Calculated properties

Calculations on a surface O atom (bonded to Si, and to Sn of the adsorbate; 0.3 Å below the adsorbate-free surface's top heavy atom) beside the adsorbed product of the step O-SnMe(NMe2)2* + O3 → O-Sn(NMe2)2(OOOMe)* (earlier: SnMe(NMe2)3 binds at O-H and loses NMe2 as HNMe2) on α-cristobalite SiO2(101) with 4.9 single silanols per nm² (coverage 0.61 per nm²) with r2SCAN+rVV10 (remark: the product may have lower forms) yield a r(O-Si) of 1.60 angstrom and an O–Sn bond length to the adsorbate of 1.95 angstrom.

With HSE06 on r2SCAN geometries, we obtain for an O atom (bonded to 1 In and 2 Ga at 1.83 to 2.17 Å) in amorphous In-Ga-Zn oxide (In:Ga:Zn = 1:3:2) (defect-free, quenched sample 6) (remark: such values missed their lab check; a learned potential made the glass) a ¹⁷O quadrupolar coupling constant C_Q of 4.70 MHz.

With RPBE//rev-vdW-DF2, we obtain for the reaction Ru(EtCp)(dmpd)* → Ru(CH3C(CH2)CHC(CH2)CH2)(EtCp)* + H* on Ru(10-15) precovered with 1.2 (EtCp) per nm² (1.69 nm² cell, dmpd: 2,4-dimethylpentadienyl) an activation energy from the adsorbed reactant of 0.91 eV and an energy of the activated complex relative to the reactant in the gas phase of 0.21 eV.

With PBE0-D3(BJ)/SMD//B3LYP-D4, we obtain for the aqueous cleavage of the Si-O bond of Si(OSiH3)2(OH)-OH (a cluster model of SiO2) by H3PO4 with H3O⁺ (3 further explicit waters, etchant at 1 mol/L, its parts already together, associative path) (remark: this method missed its lab check) a largest free energy barrier at 25 °C measured from the reactants or any preceding minimum of 72.7 kJ/mol and a per-bond log10 TST rate (rate in s⁻¹) for 1 M preassociated etchant at T = 25 °C of 0.1.

Calculations on amorphous Y<sub>2</sub>O<sub>3</sub> with one added Mg atom (charge +2, mean over cells) with PBEsol on r2SCAN geometries (remark: not checked against measurements; a learned potential made the glass) yield a migration barrier over 10 Å from the lowest-energy site of 3.19 eV.

Calculations on GeH4 adsorbed on hydroxylated bixbyite In2O3(111), with 3.4 bridging OH per nm² (coverage 0.56 per nm², intact) with rev-vdW-DF2//r2SCAN+rVV10 (remark: not checked against measurements) yield an adsorption energy (negative if bound) of -0.30 eV.

With HSE06, we obtain for a zinc–magnesium defect pair (Zn<sub>Al</sub>–Mg<sub>Al</sub>) in wurtzite aluminum nitride (charge -1, spin 1/2, about Cs symmetry, nucleus: Al with 4 N at 1.86 to 1.90 Å, 1.86 Å from the atom with the most spin, mean of 2 alike) (remark: the isotropic part lacks core polarization) a principal ²⁷Al hyperfine coupling of smallest magnitude of -23.1 MHz, an intermediate-magnitude principal value of the ²⁷Al hyperfine tensor of -25.1 MHz and a principal ²⁷Al hyperfine coupling of largest magnitude of -25.3 MHz.

With r2SCAN + T-matrix, we obtain for gallium on the germanium site (Ga<sub>Ge</sub>) in rutile germanium dioxide (space group P4<sub>2</sub>/mnm, #136) (charge -1) (remark: not checked against measurements; the defect's scattering is probably a little low; a charged defect's resonance can depend on the cell's size) a lowest phonon scattering resonance frequency (sharp or broad) from phase-shift analysis of 9.3 THz.